Computed values

MEAM (force field) run on Fe₁₃Mn₃ [P4/mmm], ε_biax = +0.75% in the (001) plane finished: mean atomic volume = 12 Å³/atom
optB88-vdW run on HfZrO₄ [I4₁/a] finished: calculated smallest valence-to-conduction band gap at the same k-point = 4.433 eV
PBE0 run on Al₂AsSb [R3m], under uniaxial strain of +3% in the [11-20] direction finished: calculated VBM–CBM gap = 1.5 eV
B3LYP run on Pb₃CdSe₄ [R-3m] finished: calculated VBM–CBM gap = 1.3 eV
DFT (r2SCAN) run on Ta₂TiC₂Si [I4mm] (remark: doubtful: it includes the strain energy of another functional's geometry) finished: formation enthalpy = -0.5 eV/atom
DFT-LDA run on Ge2Al2Te5 [P-3m1] (remark: doubtful: it includes the strain energy of another functional's geometry) finished: formation enthalpy = -0.2 eV/atom
GLLB-SC run on Sn3S4Se2, sheet, +1% biaxial strain in its plane finished: calculated smallest valence-to-conduction band gap at the same k-point = 2.049 eV
DFT (r2SCAN) run on TiNiSi₄ [Amm2], at 5 GPa finished: a = 3.557 Å, length of lattice vector b = 3.497 Å, lattice constant c = 12.29 Å, crystallographic density D_x = 4.758 g/cm3, average nearest-neighbor distance = 2.431 Å, shortest Ni–neighbor distance in the first coordination shell = 2.414 Å
DFT (PBEsol) run on AlN [P6₃/mmc], under uniaxial strain of +1.5% in the [11-20] direction (remark: doubtful) finished: conduction-band effective mass = 0.43 mₑ
DFT (PBEsol) run on HfTi2N3 [P-3m1] finished: electronic density of states near the Fermi level (within about 0.2 eV) = 0.346 states/eV per atom, direction-averaged Drude plasma frequency = 6.793 eV, intraband plasma energy for polarisation parallel to the basal plane = 6.798 eV, free-carrier plasma energy in the c direction = 6.783 eV, (ρλ)_avg over directions = 7.894 10⁻¹⁶ Ω m², in-plane ρλ product = 7.643 10⁻¹⁶ Ω m²
DFT (PBE) run on Fe₂Co₃Pt₃ [Fmmm] finished: net magnetic moment μ = 1.5 μ_B/atom
PBE+D3(BJ) run on W₂Mo₂S₃Se₅ [P3m1], ε_biax = -0.8% in the (0001) plane finished: a = 3.205 Å, lattice constant c = 25.06 Å, crystallographic density D_x = 7.825 g/cm3, average nearest-neighbor distance = 2.465 Å, shortest W–neighbor distance in the first coordination shell = 2.410 Å, distance from W to its farthest first-shell neighbor = 2.531 Å
DFT (PBE) run on NbWSe₄ [P-6m2], under uniaxial strain of -1.5% in the [1-100] direction finished: calculated VBM–CBM gap = 0.0 eV
GW (G0W0@LDA) run on alpha-CsPbBr₃, at 2 GPa finished: calculated smallest valence-to-conduction band gap at the same k-point = 2.364 eV
DFT (PBE) run on SnSi₃O₈ [Fmm2], at 4 GPa finished: mean atomic volume = 20 Å³/atom
DFT (PBE) run on HfAlN [Pmn2₁] finished: N(E_F) = 0.321 states/eV per atom